Calculated properties

Within DFT-r2SCAN, Li4TaNb3O12 (R3) (at 300 K) is found to have a phononic part of the thermal conductivity for heat flow along the crystallographic a axis of 3.6 W m-1 K-1, a lattice thermal conductivity κ_l in the b direction of 3.6 W m-1 K-1 and a LTC along the c-axis of 3.9 W m-1 K-1.

Within HSE06+SOC, electrons in post-aragonite SrCO3 (Pmmn) is found to have a S at carrier concentration 1e+18 cm⁻³ and T = 300 K of -770 μV/K, a S at carrier concentration 1e+19 cm⁻³ and T = 300 K of -572 μV/K, a S at carrier concentration 1e+20 cm⁻³ and T = 300 K of -376 μV/K and a S at carrier concentration 1e+21 cm⁻³ and T = 300 K of -189 μV/K.

Ti6C3N2 (C2/m) was studied in DFT-r2SCAN, where its percent a-axis strain at 1% volumetric strain equals 0.34, its Δb/b (%) per 1% ΔV/V equals 0.33 and its percent c-axis strain at 1% volumetric strain equals 0.33.

orthorhombic ZnCo3F8 (C222) was studied in r²SCAN+U and HSE06, where its clamped-ion dielectric permittivity ε(∞) equals 2.20, its lattice contribution to the permittivity ε_latt equals 2.60, its refractive index equals 1.48, its optical anisotropy Δn equals 0.069, its electronic zero-frequency reflectivity R(0) equals 0.038 and its electronic polarisability equals 10.7 Å³ per formula unit.